DFT results

With DFT-r2SCAN, we obtain for rutile GeO2 (P42/mnm) with Ta at 2.08% of the Ge positions and a dopant density of 7.5 × 10²⁰ /cm³ (periodic dopants in the neutral charge state, lattice vectors of the r2SCAN-relaxed undoped host) (remark: not checked against measurements) a direction-averaged linear strain of the lattice at zero stress of 0.236 %, a c-axis lattice strain upon cell relaxation of 0.382 %, an in-plane lattice strain (⊥ c) on relaxing the cell of 0.162 %, a solute lattice expansion coefficient (linear strain per solute number density) of 3.16 Å3 and a calculated ΔEg from dopant-induced strain only of -0.108 eV.
With DFT-HSE06, we obtain for the Mn_Hf defect in tetragonal HfSiO4 (No. 141) (charge +2, spin 5/2, about Cs symmetry, nucleus: O with 1 Si at 1.72 Å and 1 Mn at 2.07 Å, 2.07 Å from the atom with the most spin) (remark: the sign means little, as η is near 1) a quadrupolar coupling constant χ of oxygen-17 of 3.74 MHz and an EFG asymmetry (Vxx − Vyy)/Vzz of 0.93.
With PBEsol on HSE06 geometries, we obtain for Sc on Hf's site next to Sr on Hf's site in HfZrO4 (Pc) (polar orthorhombic phase, Hf and Zr in alternate (001) planes, charge 0, spin 1/2, about C1 symmetry, nucleus: Zr with 7 O at 2.02 to 2.32 Å, 2.12 Å from the atom with the most spin) (remark: a lower, rearranged state exists) a ⁹¹Zr quadrupole coupling constant CQ of -21.7 MHz and an atomic spin population (Voronoi partitioning) of -0.008 electrons.
With rev-vdW-DF2, we obtain for Al(CH3)3 adsorbed on Al-terminated γ-TiAl(110) precovered with 17.5 Al per nm² (1.37 nm² surface supercell) (remark: an adsorbed state may be short-lived) a nearest-neighbor distance from adsorbate Al to surface Al of 2.64 Å, a d_min(C–Al), adsorbate C to surface Al of 2.13 Å and a longest Al–C bond in the adsorbed species of 2.28 Å.
With r2SCAN on HSE06 geometries, we obtain for a nearest-neighbor V_O–V_O pair in beta-Ga2O3 (No. 12) (charge +1, spin 1/2, on the O site with 3 Ga at a mean 1.91 Å and the O site with 3 Ga at a mean 1.87 Å, about C1 symmetry, nucleus: Ga with 3 O at 1.87 to 1.91 Å and 1 Ga at 2.56 Å, 2.56 Å from the atom with the most spin) (remark: this charge is never the stable one; the isotropic part lacks core polarization; in a test radical the isotropic part was over 25% off the all-electron value) a Fermi contact term for ⁶⁹Ga of 937 MHz and a Ga-69 dipolar hyperfine constant A_dip (A∥ = A_iso + 2A_dip) of 29.0 MHz.
Calculations on a nearest-neighbor Si_Al–H_i pair in theta-Al2O3 (No. 12) (charge +1, spin 1/2, on the Al site with 4 O at a mean 1.77 Å, about C1 symmetry, nucleus: O with 1 H at 1.41 Å and 3 Al at 1.80 to 1.94 Å, 1.41 Å from the atom with the most spin) with DD-PBE0 on HSE06 geometries (remark: this charge is never the stable one; the sign means little, as η is near 1) yield a quadrupolar coupling constant χ of oxygen-17 of 0.95 MHz.
Calculations on SnO2 (P42/mnm) heavily doped with Se to 1.1×10²¹ cm⁻³ (4.17% substitution of Sn) (periodically repeated neutral dopants, lattice constants fixed at the undoped r2SCAN values, no SOC) with LAK on r2SCAN geometries (remark: not checked against measurements; one dopant per cell can't show mixed charge states) yield a free-carrier-to-dopant ratio n_free/N_dop (carriers in host bands) of 0.00.
With DFT-r2SCAN, we obtain for Mg diffusion via vacancies in trigonal Ni2Al3 (No. 164) (on the Al sublattice, in a pair with one Al vacancy) a QTAIM (Bader) net atomic charge of Mg at the saddle point of 1.57 e, a Mg magnetic moment at the saddle point of 0 μ_B, a defect relaxation volume in the saddle-point configuration of 2.0 Å3, a minimum Mg-Ni distance at the transition state of 2.49 Å and a minimum Mg-Al distance at the transition state of 2.75 Å.
Calculations on O2(ads) on RuAl(110) with Al/Ru termination with r2SCAN+rVV10//rev-vdW-DF2 (remark: the same calculation in rev-vdW-DF2 missed its lab check; some starts fell apart, so it may be short-lived; the slab's lower magnetic state isn't used) yield an adsorption energy E_ads (negative = bound) of -2.18 eV and a formation energy referenced to gas-phase H2O and H2 of 2.79 eV.
Calculations on a Ga atom (bonded to 4 O; 2.79 Å from the defect) at interstitial H (charge -1; as a hydroxyl; nearest metals Zn at 2.6 Å, In at 2.7 Å, Ga at 2.8 Å, Zn at 2.8 Å and In at 2.8 Å) in a-In–Ga–Zn–O with cation ratio In:Ga:Zn = 5:1:6 with HSE06 on r2SCAN geometries (remark: such values missed their lab check; a learned potential made the glass; it may ionize in a larger cell; metals trap two of the electrons, and in HSE06 such forms are almost never as stable as charge +1) yield a gallium-71 quadrupolar coupling C_Q of -6.0 MHz.
Calculations on a nearest-neighbor Sc_Mg–V_Mg pair in rock salt MgO (charge +2, spin 3/2, about C2v symmetry, nucleus: O with 6 Mg at 2.08 to 2.13 Å, 2.95 Å from the atom with the most spin, mean of 4 alike) with DFT-HSE06 yield a principal component of A(¹⁷O) with the smallest absolute value of 0.99 MHz, a ¹⁷O HFC principal value Aii (second largest in magnitude) of 1.03 MHz, a principal component of A(¹⁷O) with the largest absolute value of -3.19 MHz and a core-polarisation term of the isotropic ¹⁷O HFCC of 1.10 MHz.
With DFT-r2SCAN, we obtain for a Si dangling bond (backed by three Si, a centre of the Pb family) with added H near the interface of HfO2/SiO2 stack on Si(110) (depth 0.6 Å in the Si, lower (110) face against SiO2, interface 4) (remark: one site in one model; a lower structure may be missing; the same calculation in HSE06 missed its lab check) an energy gained on binding H from an interstitial site 6.5 Å deep in the Si (positive if bound), with EF at the Si valence-band maximum of 2.14 eV, a binding energy EB (reference: H interstitial 6.5 Å into the Si, EF = (EC + EV)/2 in Si, positive means bound) of 2.52 eV and a binding energy with respect to the hydrogen interstitial 6.5 Å deep in the silicon (positive when bound) for a Fermi level at the silicon conduction band edge of 2.40 eV.
Calculations on sphalerite-structure GaN:(Mg,W) with 25 at.% Mg and 8.33 at.% W relative to all cations (zero external stress, random alloy modelled by one Ga32Mg12W4N48 SQS) with r2SCAN+rVV10 (remark: not checked against measurements) yield a unit-cell edge length a of 4.567 Å.
With transition-state theory on r2SCAN+rVV10, we obtain for a single tantalum adatom supported on monolayer HfS2 in the 1T phase (remark: this method missed its lab check on barriers) an adatom hop rate per path along the easy diffusion direction at 25 °C of 1e-06 s⁻¹, an adatom hop rate per path along the easy diffusion direction at 100 °C of 0.0055 s⁻¹, an adatom hop rate per path along the easy diffusion direction at 250 °C of 100 s⁻¹ and an adatom hop rate per path along the easy diffusion direction at 400 °C of 23000 s⁻¹.
With DFT-HSE06, we obtain for a nearest-neighbor B_Al–Si_Al pair in wurtzite AlN (charge 0, spin 1/2, about C1 symmetry, nucleus: Si with 4 N at 1.69 to 1.80 Å, part of the defect, 3.78 Å from the atom with the most spin) (remark: the isotropic part lacks core polarization) a ²⁹Si isotropic hyperfine coupling constant of 0.21 MHz and an anisotropic ²⁹Si hyperfine constant b (A∥ = a + 2b) of -0.15 MHz.
Calculations on tetragonal (P4mm) PbTiO3(001) sandwiched between RuO2-terminated SrRuO3(001) electrodes under short-circuit conditions (17 cation planes, terminated by PbO, cubic perovskite SrRuO3 electrode lattice-matched to the film by strain, abrupt single-domain supercell, the film's outermost cations at the top interface exchanged entirely for Ca, polarized away from that Ca-substituted interface) with r2SCAN+rVV10 (remark: not checked against measurements; sensitive to spin; a band edge is near the Fermi level in r2SCAN+rVV10, so carriers may spill into the film; a band edge is near the Fermi level in r2SCAN+rVV10, so carriers may spill into the film in the reference capacitor) yield a top-interface CBO shift from the stoichiometric-interface value of 0.18 eV.
With DD-PBE0 on HSE06 geometries, we obtain for Ag on Ti's site in tetragonal SrTiO3 (I4/mcm) (charge -2, spin 1/2, about Ci symmetry) (remark: some of the distortion may be the host's own) a N↑ − N↓ summed over all Ag atoms of 0.53 electrons, a N↑ − N↓ summed over all O atoms of 0.41 electrons, a N↑ − N↓ summed over all Sr atoms of -0.01 electrons and a N↑ − N↓ summed over all Ti atoms of 0.07 electrons.
Calculations on substitutional Mo on the Si sublattice paired with a single Si vacancy in tetragonal MoSi2 (No. 139) with DFT-r2SCAN (remark: this method missed its lab check on diffusion in compounds; uses lower magnetic states in which it wasn't relaxed; may not be converged with the cell's size) yield an effective E_f of the defect in stoichiometric material at 300 °C of 5.70 eV.
With LAK ΔSCF on r2SCAN geometries, we obtain for the nearest metal to an H on metal at an O vacancy holding one H (charge +1) in a-InGaZnO4 (cooling rate 3 K/ps) (remark: not checked against measurements; a learned potential made the glass; without the cell's charged background, about 0.2 eV higher per unit of positive charge; some sites include a lasting rearrangement of the glass) an average Zn 2p chemical shift at 9 zinc sites from the mean zinc binding energy in the defect-free film of 0.28 eV, a lowest shift in Zn 2p core-electron binding energy (ΔCEBE) among 9 zinc sites, measured from the zinc mean in the defect-free film of -0.12 eV and a Zn 2p chemical shift with respect to the average Zn 2p binding energy in the defect-free film, highest of 9 sites where that atom is zinc of 0.73 eV.
Calculations on the reaction Zn(C2H5)(acac)* → Zn(C2H5)* + acac* on Pt(111) (acac: acetylacetonate) with harmonic transition-state theory on r2SCAN+rVV10//rev-vdW-DF2 (remark: the same calculation in rev-vdW-DF2 missed its lab check on barriers; a bond is so stretched that an adsorbate may be little more than its pieces; a pose with a barely broken bond is lower) yield a log10 of the forward rate coefficient in s⁻¹ at 200 °C of 4.8, a log10 of the forward rate coefficient in s⁻¹ at 300 °C of 6.6 and a log10 of the forward rate coefficient in s⁻¹ at 400 °C of 7.8.
Calculations on an ordered monolayer of the silanetriol C8H20O3Si (O-H* + R-Si(OH)3 → O-Si(OH)2R* + H2O, R = octyl) on hydroxylated monoclinic ZrO2(-111) surface carrying 4.5 bridging OH per nm² (coverage 4.51 molecules nm⁻², 2 per surface cell) with optB88-vdW on rev-vdW-DF2 geometries (remark: not checked against measurements; the silanes aren't cross-linked; includes a rearrangement of the surface) yield a ΔE_rxn per molecule (vs uncoated surface + gas, negative if favourable) of -1.92 eV.
With ωB97X-D3(BJ), we obtain for gaseous MnCp(CO)2(N2)⁻ (doublet, in loosely held pieces, anion of: dicarbonyl(cyclopentadienyl)(dinitrogen)manganese) a ZPE correction of 2.901 eV.
With RPBE//rev-vdW-DF2, we obtain for the reaction Si2H6* + I* → SiH3SiH2* + HI* on Si-terminated TiSi(210) (axes b < c < a) (remark: an adsorbate has partly split; only an estimate, as no saddle converged) a ΔE‡ from the separately adsorbed reactants of 1.33 eV.
Calculations on the reaction TaI5* + Al* → TaI4* + AlI* on Al-terminated Al3Ta(110) precovered with 17.2 Al per nm² (1.4 nm² surface supercell) with harmonic transition-state theory on rev-vdW-DF2 (remark: this method missed its lab check on clean surfaces' barriers; the surface itself rearranges; close to its periodic image, so may depend on the cell's size; the barrier may be too low, as DFT didn't follow the whole path; a lower minimum lies just before the saddle; DFT didn't follow the whole path; may be too fast, as any rise to the separated fragments isn't counted) yield a log₁₀(k1/s⁻¹), forward step, per site with θ = 1 for each adsorbed reactant, T = 200 °C of 10.2, a log₁₀(k1/s⁻¹), forward step, per site with θ = 1 for each adsorbed reactant, T = 300 °C of 10.7 and a log₁₀(k1/s⁻¹), forward step, per site with θ = 1 for each adsorbed reactant, T = 400 °C of 11.0.